Calculated properties

Task: estimate the WC result for orthorhombic ScIn2AlN4 (space group Amm2) (at 5 GPa).
Answer: computed band gap 1.35 eV

Q: What does WC give for tetragonal CuTa2Sb3 (space group P-4m2)?
A: The density of states N(E) averaged over approximately EF ± 0.2 eV is 0.560 states/eV per atom.

Q: What does r2SCAN meta-GGA give for rhombohedral Ba2PtCu (space group R3m)?
A: The phonon-limited basal-plane resistivity at room temperature is 33.45 uOhm cm, the phonon-limited electrical resistivity ρc at room temperature is 39.37 uOhm cm, the dimensionless electron–phonon coupling λel-ph is 0.351 and the electron MFP at room temperature is 6.243 nm.

Q: What does optB88-vdW give for cubic BaCaZnIn (space group F-43m)?
A: The average volume per atom is 31.9 Å³/atom.

Task: estimate the r2SCAN+D4 result for AlPS4 (space group I-4) (-2% biaxial strain in the (001) plane).
Answer: elastic strain energy 1.414 meV per atom and mean in-plane normal stress in the tension-positive convention -0.484 GPa

Q: What does HSE06 hybrid DFT give for tetragonal Ba2Zn (space group I4/mmm)?
A: The computed band gap is 0.00 eV.

Task: estimate the r2SCAN meta-GGA result for rhombohedral MgHg6Se5Te2 (space group R3m) (-0.8% biaxial strain in the (0001) plane).
Answer: minimum optical phonon frequency ω_min at the Γ point (imaginary modes negative) 13.33 cm⁻¹

Task: estimate the DFT (PBEsol) result for monoclinic InGa3Al2N6 (space group Cm).
Answer: conduction-band effective mass 0.18 mₑ